First-principles data

According to RPBE, Li at the Cu(111)/TiN(111) coincidence interface with N-terminated TiN (one solute atom per 0.66 nm², matched at 4:3 surface cells, rotated by 30°, TiN strained by -2.4% and -2.4%) (remark: the same calculation in r2SCAN missed its lab check; an idealized interface, with no sites tried inside the TiN) has a Δ(2γ_int) per solute atom in the Rice-Wang model, solute on the Cu fracture surface (negative = embrittling) of 0.73 eV. At the RPBE level, Ru substituting for Si at the coincidence interface of tetragonal MoSi2(110) with Si-terminated 3C-SiC(111) (one solute atom per 0.71 nm², matched at 4:9 surface cells, rotated by 0.1°, SiC strained by -2% and -2.3%) (remark: the same calculation in r2SCAN missed its lab check; an idealized interface, with no sites tried inside the SiC) shows a free-surface minus interface segregation energy per solute atom (Rice-Wang, negative = embrittling), with the solute on the MoSi2 fracture surface of -0.18 eV. At the DFT-r2SCAN level, Sn at the Ir/TaN coincidence phase boundary, (111) plane of Ir against the Ta-terminated (0001) plane of WC-type TaN (one solute atom per 1.02 nm², matched at 16:13 surface cells, rotated by 13.9°, TaN strained by 2.7% and 2.7%) (remark: this method missed its lab check; an idealized interface, with no sites tried inside the TaN; the host has moments that may be an artifact; the conductor would break within itself first) shows a free-surface minus interface segregation energy per solute atom (Rice-Wang, negative = embrittling), with the solute on the TaN fracture surface of -1.46 eV and a W_sep(segregated) − W_sep(clean) per unit area, solute on the TaN fracture surface of -0.23 J/m². According to RPBE, Mg at the Rh(111)/3C-SiC(111) coincidence interface with Si-terminated SiC (one solute atom per 0.75 nm², matched at 4:3 surface cells, rotated by 30°, SiC strained by 0.7% and 0.7%) (remark: the same calculation in r2SCAN missed its lab check; an idealized interface, with no sites tried inside the SiC; the conductor would break within itself first) has a Δ(2γ_int) per solute atom in the Rice-Wang model, solute on the Rh fracture surface (negative = embrittling) of -0.30 eV. At the DFT-PBEsol level, C impurity at the bcc-W Σ13(431)[-111] STGB (one solute atom per 1.02 nm²) (remark: only its sign in r2SCAN was checked against measurements) shows a Rice-Wang change in work of separation per solute atom, solute at its most stable site on either fracture surface (negative if embrittling) of 0.15 eV. At the RPBE level, Hf segregant at the Al-terminated Cu(111)/α-Al2O3(0001) coincidence interface (one solute atom per 0.72 nm², matched at 13:4 surface cells, rotated by 13.9°, Al2O3 strained by -4.2% and -4.2%) (remark: the same calculation in r2SCAN missed its lab check; an idealized interface, with no sites tried inside the Al2O3; the cell's two interfaces act on each other across the thin layer; the fracture surfaces are metastable) shows a Δ(2γ_int) per solute atom in the Rice-Wang model, solute on the Cu fracture surface (negative = embrittling) of 1.52 eV. According to DFT-PBEsol, Mn substituting for Si at the coincidence interface of C54 TiSi2(001) with Ru(0001) (one solute atom per 0.79 nm², matched at 1:3 surface cells, rotated by 29.9°, Ru strained by 2% and 1.4%, with a the shortest axis and c the longest) (remark: the same calculation in r2SCAN missed its lab check; an idealized interface, with no sites tried inside the Ru; the conductor would break within itself first) has a free-surface minus interface segregation energy per solute atom (Rice-Wang, negative = embrittling), with the solute on the TiSi2 fracture surface of -0.59 eV. According to RPBE, Mo at the Ir(111)/TiN(111) coincidence interface with Ti-terminated TiN (one solute atom per 1.02 nm², matched at 16:13 surface cells, rotated by 13.9°, TiN strained by 0.8% and 0.8%) (remark: the same calculation in r2SCAN missed its lab check; an idealized interface, with no sites tried inside the TiN; the conductor would break within itself first) has a free-surface minus interface segregation energy per solute atom (Rice-Wang, negative = embrittling), with the solute on the TiN fracture surface of 2.87 eV. At the RPBE level, interstitial N at the coincidence interface of tetragonal MoSi2(110) with O-terminated α-quartz SiO2(0001) (one solute atom per 1.59 nm², matched at 9:7 surface cells, rotated by 19°, SiO2 strained by 4.4% and 4%) (remark: the same calculation in r2SCAN missed its lab check; an idealized interface, with no sites tried inside the SiO2; the partner has distorted; the conductor would break within itself first; the fracture surfaces are metastable; the bare oxygen-rich face may have a lower form) shows a free-surface minus interface segregation energy per solute atom (Rice-Wang, negative = embrittling), with the solute on the MoSi2 fracture surface of -0.46 eV. According to DFT-PBEsol, Co substituting for Si at the coincidence interface of C54 TiSi2(001) with Si-terminated 3C-SiC(111) (one solute atom per 0.59 nm², matched at 3:7 surface cells, rotated by 10.7°, SiC strained by 1.6% and 1%, with a the shortest axis and c the longest) (remark: the same calculation in r2SCAN missed its lab check; an idealized interface, with no sites tried inside the SiC) has a free-surface minus interface segregation energy per solute atom (Rice-Wang, negative = embrittling), with the solute on the TiSi2 fracture surface of 0.26 eV. At the RPBE level, aluminum substituted on an Mo site at the coincidence interface of tetragonal MoSi2(110) with TiN(001) (one solute atom per 1.06 nm², matched at 6:12 surface cells, rotated by 1.7°, TiN strained by 2.7% and -3.8%) (remark: the same calculation in r2SCAN missed its lab check; an idealized interface, with no sites tried inside the TiN; a lower, rearranged form isn't counted) shows a free-surface minus interface segregation energy per solute atom (Rice-Wang, negative = embrittling), with the solute on the TiN fracture surface of 1.28 eV. At the DFT-r2SCAN level, Ni impurity at the coincidence interface of (110)-oriented Mo and (0001)-oriented Ru (one solute atom per 1.05 nm², matched at 15:16 surface cells, rotated by 24.7°, Ru strained by 3% and 0.9%) (remark: this method missed its lab check; an idealized interface, with no sites tried inside the Ru) shows a Δ(2γ_int) per solute atom in the Rice-Wang model, solute on the Ru fracture surface (negative = embrittling) of 0.51 eV and a segregation-induced change in ideal work of fracture per unit area, solute ending up on the Ru fracture surface of 0.08 J/m². At the DFT-PBEsol level, Mn substituting for W at the coincidence interface of tetragonal WSi2(110) with Si-terminated 3C-SiC(111) (one solute atom per 0.71 nm², matched at 4:9 surface cells, rotated by 0.2°, SiC strained by -1.7% and -2.5%) (remark: the same calculation in r2SCAN missed its lab check; an idealized interface, with no sites tried inside the SiC; includes a transfer of charge that parted faces wouldn't have) shows a free-surface minus interface segregation energy per solute atom (Rice-Wang, negative = embrittling), with the solute on the SiC fracture surface of 2.12 eV. At the RPBE level, the Hf atom at the Mo/Ta coincidence interface with Mo(110) ∥ bcc Ta(110) (one solute atom per 0.63 nm², matched at 9:8 surface cells, rotated by 19.5°, Ta strained by 1.1% and 1.1%) (remark: the same calculation in r2SCAN missed its lab check; an idealized interface, with no sites tried inside the Ta; an atom of the conductor has entered the other material) shows a Δ(2γ_int) per solute atom in the Rice-Wang model, solute on the Mo fracture surface (negative = embrittling) of -0.84 eV. At the RPBE level, W substituting for Ru at the coincidence interface of RuAl(110) with Si-terminated 3C-SiC(111) (one solute atom per 1.64 nm², matched at 13:20 surface cells, rotated by 16.1°, SiC strained by 0.8% and -1.3%) (remark: the same calculation in r2SCAN missed its lab check; an idealized interface, with no sites tried inside the SiC) shows a free-surface minus interface segregation energy per solute atom (Rice-Wang, negative = embrittling), with the solute on the RuAl fracture surface of -0.71 eV. At the DFT-PBEsol level, Br solute atom in the [001]-tilt Σ5 (210) symmetric grain boundary of bcc Mo (one solute atom per 0.89 nm²) (remark: only its sign in r2SCAN was checked against measurements) shows a Rice-Wang change in work of separation per solute atom, solute at its most stable site on either fracture surface (negative if embrittling) of -4.40 eV.